DFT results

An O atom (bonded to 2 In and 2 Zn; 2.80 Å from the defect) at an O vacancy holding one H (charge +1; as H on metal; the missing O was bonded to 3 In and 1 Zn; nearest metals In at 2.2 Å, In at 2.5 Å, Zn at 2.5 Å, In at 2.5 Å and In at 3.0 Å) in amorphous In-Ga-Zn-O (In:Ga:Zn = 1:3:6) was studied in r2SCAN (remark: such values missed their lab check; a learned potential made the glass), where its quadrupole coupling C_Q of ¹⁷O equals 2.84 MHz and its field-gradient asymmetry η equals 0.27.
An O atom (bonded to 1 Ga and 2 Zn at 1.78 to 1.96 Å) in amorphous Ga-Zn oxide (Ga:Zn = 1:2) (defect-free, quenched sample 5) was studied in LAK on r2SCAN geometries (remark: such values missed their lab check; a learned potential made the glass; the sign means little, as η is near 1), where its quadrupole coupling C_Q of ¹⁷O equals -4.20 MHz.
Within r2SCAN, an O atom (of a hydroxyl; neighbours In at 2.24 Å (which has 5 O), In at 2.25 Å (6 O), In at 2.26 Å (5 O); H at 1.023 Å; 1.02 Å from the defect) at an O vacancy holding two H (charge +2; as one H on metal and a hydroxyl; the missing O was bonded to 2 In and 2 Zn; nearest metals In at 1.9 Å, Zn at 2.1 Å, Zn at 2.2 Å, In at 2.6 Å and Zn at 3.7 Å) in amorphous In-Ga-Zn oxide (In:Ga:Zn = 5:1:3) (remark: such values missed their lab check; a learned potential made the glass) is found to have a quadrupole coupling C_Q of ¹⁷O of -3.16 MHz and a field-gradient asymmetry η of 0.76.
Within LAK on r2SCAN geometries, an O atom (bonded to 1 In and 3 Zn; 3.33 Å from the defect) at an O vacancy with one H 3.3 Å away (charge -1; as H on metal; the missing O was bonded to 2 In and 2 Zn; the metals nearest to the vacant site are In at 1.6 Å, Zn at 1.8 Å, Zn at 2.0 Å, Zn at 2.3 Å and Zn at 3.6 Å) in amorphous In-Ga-Zn-O (In:Ga:Zn = 5:1:6) (remark: such values missed their lab check; a learned potential made the glass; it may ionize in a larger cell; metals trap two of the electrons, and in HSE06 such forms are almost never as stable as charge +1) is found to have a quadrupole coupling C_Q of ¹⁷O of -2.49 MHz.
An O atom (bonded to 3 In; 2.03 Å from the defect) at interstitial H (charge -1; as a hydroxyl; nearest metals In at 2.5 Å, In at 2.5 Å, In at 2.6 Å, In at 2.9 Å and In at 2.9 Å) in amorphous In-Zn-O with In:Zn = 5:1 was studied in HSE06 on r2SCAN geometries (remark: such values missed their lab check; a learned potential made the glass; the structure isn't a minimum in HSE06; it may ionize in a larger cell; metals trap two of the electrons, and in HSE06 such forms are almost never as stable as charge +1; includes a lasting rearrangement of the glass), where its quadrupole coupling C_Q of ¹⁷O equals 5.53 MHz.
An O atom (bonded to 2 In and 2 Zn; 3.13 Å from the defect) at an O vacancy (charge +2; the missing O was bonded to 2 In and 2 Zn; nearest metals Zn at 1.8 Å, In at 2.6 Å, Zn at 2.6 Å, In at 2.7 Å and In at 3.4 Å) in amorphous In-Ga-Zn oxide (In:Ga:Zn = 2:1:3) was studied in HSE06 on r2SCAN geometries (remark: such values missed their lab check; a learned potential made the glass; includes a lasting rearrangement of the glass), where its quadrupole coupling C_Q of ¹⁷O equals -1.70 MHz.
An O atom (bonded to 1 In and 3 Zn; 3.92 Å from the defect) at an O vacancy (charge 0; the missing O was bonded to 1 In and 3 Zn; nearest metals Zn at 1.7 Å, Zn at 1.9 Å, Zn at 2.0 Å, In at 2.6 Å and Zn at 3.1 Å) in amorphous In-Zn oxide (In:Zn = 1:5) was studied in r2SCAN (remark: such values missed their lab check; a learned potential made the glass; it may ionize in a larger cell), where its quadrupole coupling C_Q of ¹⁷O equals -2.18 MHz and its field-gradient asymmetry η equals 0.33.
Within HSE06 on r2SCAN geometries, an O atom (bonded to 1 In, 2 Ga and 1 Zn; 3.49 Å from the defect) at interstitial H (charge -1; as H on metal; nearest metals Ga at 1.7 Å, Zn at 1.8 Å, Zn at 2.3 Å, Ga at 2.4 Å and Ga at 3.5 Å) in amorphous In-Ga-Zn oxide (In:Ga:Zn = 1:1:2) (remark: such values missed their lab check; a learned potential made the glass; usually not the lowest form at this charge; the sign means little, as η is near 1) is found to have a quadrupole coupling C_Q of ¹⁷O of -2.08 MHz.
Within r2SCAN, an O atom (neighbours In at 2.14 Å (which has 4 O), In at 2.14 Å (4 O), In at 2.17 Å (6 O), Zn at 2.19 Å (4 O); 1.96 Å from the defect) at an O vacancy holding one H (charge -1; as H on metal; the missing O was bonded to 3 In and 1 Zn; nearest metals In at 2.0 Å, Zn at 2.2 Å, In at 2.3 Å, In at 2.3 Å and Ga at 3.0 Å) in amorphous In-Ga-Zn-O (In:Ga:Zn = 3:1:1) (remark: such values missed their lab check; a learned potential made the glass; it may ionize in a larger cell; metals trap two of the electrons, and in HSE06 such forms are almost never as stable as charge +1; includes a lasting rearrangement of the glass) is found to have a quadrupole coupling C_Q of ¹⁷O of -2.36 MHz and a field-gradient asymmetry η of 0.79.
An O atom (bonded to 1 In and 2 Zn; to 2 In and 2 Zn without the defect; 3.45 Å from the defect) at an O vacancy with one H 3.7 Å away (charge -1; as H on metal; the missing O was bonded to 1 In and 2 Zn; the metals nearest to the vacant site are Zn at 1.7 Å, In at 1.8 Å, Zn at 1.8 Å, Zn at 3.0 Å and In at 3.4 Å) in amorphous In-Zn oxide (In:Zn = 2:1) was studied in LAK on r2SCAN geometries (remark: such values missed their lab check; a learned potential made the glass; it may ionize in a larger cell; metals trap two of the electrons, and in HSE06 such forms are almost never as stable as charge +1), where its quadrupole coupling C_Q of ¹⁷O equals 4.98 MHz.
An O atom (bonded to 3 In and 1 Ga; 3.55 Å from the defect) at an O vacancy with two H 2.1 and 4.1 Å away (charge +2; as one H on metal and a hydroxyl; the missing O was bonded to 1 In and 2 Ga; the metals nearest to the vacant site are Ga at 2.4 Å, In at 2.5 Å, Ga at 2.6 Å, In at 3.2 Å and In at 3.3 Å) in amorphous In-Ga-Zn-O (In:Ga:Zn = 3:2:1) was studied in HSE06 on r2SCAN geometries (remark: such values missed their lab check; a learned potential made the glass), where its quadrupole coupling C_Q of ¹⁷O equals 2.97 MHz.
Within r2SCAN, an O atom (bonded to 1 In and 2 Ga; 3.35 Å from the defect) at interstitial H (charge +1; as a hydroxyl; nearest metals Ga at 2.3 Å, In at 2.8 Å, Ga at 3.0 Å, Zn at 3.1 Å and Ga at 3.2 Å) in amorphous In-Ga-Zn-O (In:Ga:Zn = 1:4:1) (remark: such values missed their lab check; a learned potential made the glass; includes a lasting rearrangement of the glass) is found to have a quadrupole coupling C_Q of ¹⁷O of 5.27 MHz and a field-gradient asymmetry η of 0.38.
An O atom (bonded to 3 Ga; 3.15 Å from the defect) at an O vacancy holding two H (charge 0; as two H on metals; the missing O was bonded to 3 Ga; nearest metals Ga at 1.9 Å, Ga at 2.2 Å, Ga at 2.6 Å, Ga at 2.7 Å and Ga at 2.9 Å) in amorphous Ga2O3 was studied in LAK on r2SCAN geometries (remark: such values missed their lab check; a learned potential made the glass), where its quadrupole coupling C_Q of ¹⁷O equals 4.50 MHz.
Within LAK on r2SCAN geometries, an O atom (neighbours Ga at 1.86 Å (which has 4 O), Ga at 1.90 Å (3 O), Ga at 1.92 Å (4 O); 2.38 Å from the defect) at an O vacancy holding one H (charge +1; as H on metal; the missing O was bonded to 2 Ga and 2 Zn; nearest metals Ga at 1.7 Å, Ga at 2.2 Å, Zn at 2.5 Å, Zn at 2.5 Å and Zn at 2.9 Å) in amorphous Ga-Zn-O with Ga:Zn = 2:1 (remark: such values missed their lab check; a learned potential made the glass) is found to have a quadrupole coupling C_Q of ¹⁷O of 5.78 MHz and a field-gradient asymmetry η of 0.60.
An O atom (bonded to 3 Ga; 3.29 Å from the defect) at an O vacancy holding one H (charge +1; as H on metal; the missing O was bonded to 1 In and 2 Ga; nearest metals Ga at 1.8 Å, In at 2.3 Å, Ga at 3.0 Å, Ga at 3.6 Å and Ga at 3.7 Å) in amorphous In-Ga-O with In:Ga = 1:5 was studied in LAK on r2SCAN geometries (remark: such values missed their lab check; a learned potential made the glass; includes a lasting rearrangement of the glass), where its quadrupole coupling C_Q of ¹⁷O equals 5.26 MHz.
An O atom (bonded to 3 Ga at 1.86 to 1.93 Å) (the lower in coupling of 2 such) in amorphous Ga-Zn-O with Ga:Zn = 5:1 (defect-free, quenched sample 7) was studied in LAK on r2SCAN geometries (remark: such values missed their lab check; a learned potential made the glass), where its quadrupole coupling C_Q of ¹⁷O equals 2.86 MHz.
Within LAK on r2SCAN geometries, an O atom (bonded to 3 In at 2.00 to 2.05 Å) in amorphous In-Ga-O with In:Ga = 1:1 (defect-free, quenched sample 6) (remark: such values missed their lab check; a learned potential made the glass) is found to have a quadrupole coupling C_Q of ¹⁷O of 5.50 MHz.
An O atom (bonded to 3 In and 1 Zn at 2.04 to 2.22 Å) in amorphous In-Ga-Zn-O (In:Ga:Zn = 2:1:1) (defect-free, quenched sample 8) was studied in LAK on r2SCAN geometries (remark: such values missed their lab check; a learned potential made the glass), where its quadrupole coupling C_Q of ¹⁷O equals 1.89 MHz.
Within LAK on r2SCAN geometries, an O atom (bonded to 2 Ga and 1 Zn at 1.84 to 1.98 Å) in amorphous In-Ga-Zn-O (In:Ga:Zn = 1:2:1) (defect-free, quenched sample 7) (remark: such values missed their lab check; a learned potential made the glass) is found to have a quadrupole coupling C_Q of ¹⁷O of 3.55 MHz.
Within r2SCAN, an O atom (bonded to 1 Ga and 2 Zn; 3.15 Å from the defect) at an O vacancy with one H 2.8 Å away (charge -1; as H on metal; the missing O was bonded to 2 Ga and 2 Zn; the metals nearest to the vacant site are Ga at 1.5 Å, Ga at 1.6 Å, Zn at 2.5 Å, Zn at 2.8 Å and Ga at 3.6 Å) in reduced-density amorphous InGaZnO4 (ρ = 5.24 g cm⁻³) (remark: such values missed their lab check; a learned potential made the glass; metals trap two of the electrons, and in HSE06 such forms are almost never as stable as charge +1) is found to have a quadrupole coupling C_Q of ¹⁷O of -3.90 MHz and a field-gradient asymmetry η of 0.84.
An O atom (bonded to 2 In, 1 Ga and 1 Zn; 3.06 Å from the defect) at an O vacancy holding one H (charge +1; as H on metal; the missing O was bonded to 1 In and 3 Zn; nearest metals Zn at 1.9 Å, Zn at 2.3 Å, Zn at 2.5 Å, In at 2.8 Å and Zn at 3.8 Å) in amorphous In-Ga-Zn-O (In:Ga:Zn = 2:1:2) was studied in HSE06 on r2SCAN geometries (remark: such values missed their lab check; a learned potential made the glass), where its quadrupole coupling C_Q of ¹⁷O equals -2.15 MHz.
An O atom (bonded to 1 In, 1 Ga and 1 Zn; 3.05 Å from the defect) at an O vacancy with one H 6.0 Å away (charge -1; as H on metal; the missing O was bonded to 1 In and 2 Ga; the metals nearest to the vacant site are In at 2.0 Å, Zn at 2.3 Å, Ga at 2.5 Å, Ga at 3.0 Å and In at 3.1 Å) in amorphous In-Ga-Zn-O (In:Ga:Zn = 2:3:1) was studied in LAK on r2SCAN geometries (remark: such values missed their lab check; a learned potential made the glass; it may ionize in a larger cell; metals trap two of the electrons, and in HSE06 such forms are almost never as stable as charge +1), where its quadrupole coupling C_Q of ¹⁷O equals 3.91 MHz.
Within r2SCAN with semicore states, an O atom (bonded to 2 In and 2 Zn at 1.95 to 2.18 Å) in amorphous In-Zn-O with In:Zn = 1:3 (defect-free, quenched sample 7) (remark: such values missed their lab check; a learned potential made the glass) is found to have a quadrupole coupling C_Q of ¹⁷O of 3.69 MHz.
An O atom (bonded to 3 Zn; 2.82 Å from the defect) at an O vacancy holding one H (charge +1; as H on metal; the missing O was bonded to 1 Ga and 3 Zn; nearest metals Ga at 1.8 Å, Zn at 2.0 Å, Zn at 2.5 Å, Zn at 2.7 Å and Ga at 3.2 Å) in amorphous Ga-Zn oxide (Ga:Zn = 1:5) was studied in r2SCAN (remark: such values missed their lab check; a learned potential made the glass), where its quadrupole coupling C_Q of ¹⁷O equals 3.66 MHz and its field-gradient asymmetry η equals 0.30.
An O atom (bonded to 3 In and 1 Ga; 2.78 Å from the defect) at interstitial H (charge -1; as H on metal; nearest metals In at 2.0 Å, In at 2.0 Å, Ga at 3.0 Å, Ga at 3.2 Å and In at 3.5 Å) in amorphous In-Ga-O with In:Ga = 2:1 was studied in LAK on r2SCAN geometries (remark: such values missed their lab check; a learned potential made the glass; usually not the lowest form at this charge; includes a lasting rearrangement of the glass), where its quadrupole coupling C_Q of ¹⁷O equals 2.33 MHz.
Within LAK on r2SCAN geometries, an O atom (bonded to 2 Ga and 1 Zn at 1.83 to 1.98 Å) (the higher in coupling of 2 such) in amorphous Ga-Zn-O with Ga:Zn = 1:1 (defect-free, quenched sample 6) (remark: such values missed their lab check; a learned potential made the glass) is found to have a quadrupole coupling C_Q of ¹⁷O of 4.54 MHz.
An O atom (bonded to 4 In; 3.75 Å from the defect) at an O vacancy (charge +2; the missing O was bonded to 4 In; nearest metals In at 2.2 Å, In at 2.4 Å, In at 2.7 Å, In at 2.7 Å and In at 3.3 Å) in amorphous In-Ga oxide (In:Ga = 3:1) was studied in HSE06 on r2SCAN geometries (remark: such values missed their lab check; a learned potential made the glass; includes a lasting rearrangement of the glass), where its quadrupole coupling C_Q of ¹⁷O equals -2.75 MHz.
An O atom (bonded to 2 In and 1 Ga; 3.10 Å from the defect) (the lower in coupling of 2 such) at an O vacancy holding one H (charge -1; as H on metal; the missing O was bonded to 1 In and 2 Ga; nearest metals Ga at 1.8 Å, In at 2.1 Å, Ga at 2.4 Å, In at 3.0 Å and Ga at 3.6 Å) in amorphous In-Ga oxide (In:Ga = 1:2) was studied in LAK on r2SCAN geometries (remark: such values missed their lab check; a learned potential made the glass; it may ionize in a larger cell; metals trap two of the electrons, and in HSE06 such forms are almost never as stable as charge +1), where its quadrupole coupling C_Q of ¹⁷O equals 4.74 MHz.
Within LAK on r2SCAN geometries, an O atom (bonded to 4 In at 2.15 to 2.32 Å) in amorphous In2O3 (defect-free, quenched sample 7) (remark: such values missed their lab check; a learned potential made the glass) is found to have a quadrupole coupling C_Q of ¹⁷O of -1.53 MHz.
Within LAK on r2SCAN geometries, an O atom (bonded to 2 In and 2 Zn at 1.93 to 2.30 Å) (the higher in coupling of 2 such) in amorphous In-Zn-O with In:Zn = 1:2 (defect-free, quenched sample 4) (remark: such values missed their lab check; a learned potential made the glass) is found to have a quadrupole coupling C_Q of ¹⁷O of 3.28 MHz.
An O atom (bonded to 4 In; 3.06 Å from the defect) at an O vacancy (charge +2; the missing O was bonded to 3 In and 1 Ga; nearest metals Ga at 2.3 Å, In at 2.6 Å, In at 2.6 Å, In at 2.6 Å and Zn at 2.7 Å) in amorphous In-Ga-Zn-O (In:Ga:Zn = 4:1:1) was studied in HSE06 on r2SCAN geometries (remark: such values missed their lab check; a learned potential made the glass), where its quadrupole coupling C_Q of ¹⁷O equals -2.84 MHz.
Within r2SCAN, an O atom (bonded to 2 In and 1 Ga; 3.00 Å from the defect) at an O vacancy (charge +2; the missing O was bonded to 1 In and 2 Ga; nearest metals Ga at 2.4 Å, In at 2.5 Å, Ga at 2.5 Å, Zn at 2.9 Å and Zn at 3.3 Å) in amorphous In-Ga-Zn-O (In:Ga:Zn = 1:3:2) (remark: such values missed their lab check; a learned potential made the glass) is found to have a quadrupole coupling C_Q of ¹⁷O of 6.04 MHz and a field-gradient asymmetry η of 0.51.